Calculated properties

According to DFT (PBEsol), K3Na3O2S (space group No. 8) has an electron effective mass m* of 0.33 m0.